Simulation summary

TiSi3C4 (P-4m2), (001) plane strained biaxially by +2%
functional: GFN1-xTB (tight binding)
E_strained − E_unstrained: 8.259 meV per atom
avg. in-plane stress (+ = tension): 5.775 GPa

half-Heusler YNiSb, uniaxial ε_[001] = +3%, ε_⊥ = 0
functional: PBEsol
E_strained − E_unstrained: 10.77 meV per atom
uniaxial stress (tension positive): 5.487 GPa

HfSiC2 (R3m), +1% [0001] uniaxial strain
functional: PBEsol
E_strained − E_unstrained: 1.235 meV per atom
uniaxial stress (tension positive): 3.221 GPa

In (I4/mmm), (110) plane strained biaxially by +1%
functional: PET-OMAD-S (machine-learned potential)
remark: doubtful
E_strained − E_unstrained: 0.002 meV per atom
avg. in-plane stress (+ = tension): 0.132 GPa

SiC (Cmmm), shear strain of +6.75% between the [010] and [100] directions
functional: r²SCAN+D3(BJ)
E_strained − E_unstrained: 3.090 meV per atom
shear component of the stress tensor: 1.091 GPa

Na2O (Fm-3m), -3% uniaxial strain along [001]
functional: PBEsol
E_strained − E_unstrained: 4.140 meV per atom
uniaxial stress (tension positive): -3.087 GPa

D022 NbAl3 (I4/mmm), -1% [110] uniaxial strain
functional: PET-MAD-S 1.6 (machine-learned potential)
E_strained − E_unstrained: 1.374 meV per atom
uniaxial stress (tension positive): -2.896 GPa

Li3As (P63/mmc), +1% [0001] uniaxial strain
functional: PET-OMat-S (machine-learned potential)
E_strained − E_unstrained: 0.480 meV per atom
uniaxial stress (tension positive): 0.931 GPa

rock-salt MgO, (111) plane strained biaxially by -2.4%
functional: rigid-ion Morse (force field)
E_strained − E_unstrained: 12.54 meV per atom
avg. in-plane stress (+ = tension): -9.143 GPa

ordered In0.5Al0.5N (R-3m), (0001) plane strained biaxially by +2%
functional: PBE
E_strained − E_unstrained: 12.24 meV per atom
avg. in-plane stress (+ = tension): 8.690 GPa

zinc-blende ZnTe, (001) plane strained biaxially by -0.5%
functional: PET-OMAD-S (machine-learned potential)
E_strained − E_unstrained: 0.289 meV per atom
avg. in-plane stress (+ = tension): -0.328 GPa

zinc-blende AlAs (F-43m), (001) plane strained biaxially by -1.5%
functional: GFN1-xTB (tight binding)
E_strained − E_unstrained: 2.472 meV per atom
avg. in-plane stress (+ = tension): -1.259 GPa

AlB2-type ZrB2 (P6/mmm), -0.8% [11-20] uniaxial strain
functional: PET-MAD-S 1.6 (machine-learned potential)
E_strained − E_unstrained: 0.786 meV per atom
uniaxial stress (tension positive): -3.129 GPa

ZrO2 (P42/nmc), (001) plane strained biaxially by +2%
functional: rVV10
E_strained − E_unstrained: 14.59 meV per atom
avg. in-plane stress (+ = tension): 9.846 GPa

fluorite-type LaH2 (Fm-3m), (001) plane strained biaxially by +2%
functional: SevenNet-0 (machine-learned potential)
E_strained − E_unstrained: 2.422 meV per atom
avg. in-plane stress (+ = tension): 1.320 GPa

NaCl-type NaBr, (111) plane strained biaxially by +1%
functional: PBEsol
E_strained − E_unstrained: 0.281 meV per atom
avg. in-plane stress (+ = tension): 0.343 GPa

hcp Zr, (0001) plane strained biaxially by +2%
functional: CHGNet 0.3.0 (machine-learned potential)
E_strained − E_unstrained: 4.651 meV per atom
avg. in-plane stress (+ = tension): 1.584 GPa

α-Sn (Fd-3m), -1.2% biaxial strain in the (111) plane
functional: SevenNet-l3i5 (machine-learned potential)
E_strained − E_unstrained: 0.915 meV per atom
avg. in-plane stress (+ = tension): -0.335 GPa

LiBaF3 (Pm-3m), +3% uniaxial strain along [001], other dimensions held
functional: LDA
E_strained − E_unstrained: 5.416 meV per atom
uniaxial stress (tension positive): 4.643 GPa

AlH3 (R-3c), +2% biaxial strain in the (10-10) plane, other dimensions held
functional: r2SCAN
E_strained − E_unstrained: 2.428 meV per atom
avg. in-plane stress (+ = tension): 2.450 GPa

kotulskite (PdTe) (P63/mmc), +1.5% biaxial strain in the (0001) plane, other dimensions held
functional: MACE-MPA-0 (machine-learned potential)
E_strained − E_unstrained: 6.007 meV per atom
avg. in-plane stress (+ = tension): 2.774 GPa

rhombohedral GeTe, (0001) plane strained biaxially by +1%
functional: PBE
E_strained − E_unstrained: 1.361 meV per atom
avg. in-plane stress (+ = tension): 0.864 GPa

ordered In0.5Ga0.5N (R3m), +1.5% [0001] uniaxial strain
functional: GFN1-xTB (tight binding)
E_strained − E_unstrained: 1.212 meV per atom
uniaxial stress (tension positive): 1.773 GPa

Cu2O (Pn-3m), +1.5% biaxial strain in the (001) plane, other dimensions held
functional: LDA
E_strained − E_unstrained: 4.790 meV per atom
avg. in-plane stress (+ = tension): 4.006 GPa